Simulation summary

orthorhombic In₂Ga₆As₃Sb₅ (Fmm2), neutral antisite Ga on the In sublattice, 32-atom host supercell, chemical potentials taken from the elemental phases by MS-PBEl (remark: doubtful: it includes the strain energy of another functional's geometry) -> formation energy -0.15 eV
tetragonal Sr₂MgAu₄Ge₃ (strontium magnesium gold germanide) (P-4m2), neutral antisite Mg on the Au sublattice (site 3 of 3), 30-atom host supercell, chemical potentials taken from the elemental phases by DFT-r2SCAN -> formation energy 1.43 eV
tetragonal Fe-Al compound FeAl₅ (I4/mcm), neutral Fe monovacancy, aluminum-rich, 24 atoms/cell by DFT-PBEsol -> formation energy 0.94 eV
monoclinic Ca-Au-Al compound CaAu₈Al₄ (C2/m), neutral Al monovacancy, 26-atom host supercell, chemical potentials taken from the elemental phases by DFT-r2SCAN -> formation energy 1.22 eV
triclinic SnSi₆C₂Ge₅ (P1), neutral C monovacancy (next to 3 Si and 1 Sn), 28-atom host supercell, chemical potentials taken from the elemental phases by MS1 (remark: doubtful: it includes the strain energy of another functional's geometry) -> formation energy -0.49 eV
TiMo6Co (C2/m), neutral Mo vacancy (next to 1 Co, 10 Mo and 3 Ti), 24-atom cell, from the pure elements by DFT-PBEsol -> formation energy 3.22 eV
cubic SrW₄O₁₂ (strontium tungsten oxide) (Im-3m), neutral W monovacancy, 34-atom host supercell, chemical potentials taken from the elemental phases by DFT-r2SCAN -> formation energy 13.27 eV
tetragonal ordered Cd₀.₂₅Zn₀.₇₅Te (P-4m2), neutral Zn monovacancy (site 1 of 2), 32-atom host supercell, chemical potentials taken from the elemental phases by r²SCAN+D3(BJ)-ATM+SOC (remark: doubtful: it includes the strain energy of another functional's geometry) -> formation energy 2.47 eV